RbPbIO6 (P6_322)
functional: r2SCAN+rVV10
net magnetization: 0.00 μB per atom

SiSe2 (Ibam)
functional: r2SCAN
calculated density: 3.37 g/cm^3
signed distance to the hull of all other phases (positive above): 9 meV/atom
cohesive energy per atom: 3.76 eV/atom
observed: density = 3.65 g/cm³; SiSe2 (phase not stated): cohesive energy = 3.61 eV per atom (heats of formation)

ordered Cs0.8Rb0.2Au (P4/m)
functional: PBE
formation enthalpy: -0.31 eV/atom

zinc-blende CoO (F-43m)
functional: r2SCAN+U
highest magnetic moment on any atom: 2.44 μB
magnetisation μ_0M: 0.00 T
lowest energy among non-FM spin configurations, referenced to FM: -90 meV per magnetic atom
observed: CoO (Fm-3m): ordered moment = 3.8 μB (for Co, bulk)

GdNi3Al2 (P6/mmm)
functional: r2SCAN
highest magnetic moment on any atom: 7.09 μB
magnetisation μ_0M: 0.94 T
Fermi-level spin polarization magnitude: 2 %
lowest energy among non-FM spin configurations, referenced to FM: 4 meV per magnetic atom

WICl (P-1)
functional: r2SCAN+rVV10
formation enthalpy: -0.56 eV/atom

SmCu5Sn (Pnma)
functional: r2SCAN
remark: 4f moments left out
net magnetization: 0.00 μB per atom

Ba2SrZr2O7 (Cmc2_1)
functional: r2SCAN
formation enthalpy: -3.46 eV/atom

ZrTc2 (Fd-3m)
functional: r2SCAN
formation enthalpy: -0.33 eV/atom

KCu3Te2 (C2/m)
functional: r2SCAN
calculated density: 5.70 g/cm^3
signed distance to the hull of all other phases (positive above): 20 meV/atom
cohesive energy per atom: 3.24 eV/atom

RbNaIn2Te4 (Pc)
functional: r2SCAN
calculated density: 5.01 g/cm^3
cohesive energy per atom: 2.77 eV/atom

Sc2FeH2 (I4/mmm)
functional: r2SCAN
net magnetization: 0.00 μB per atom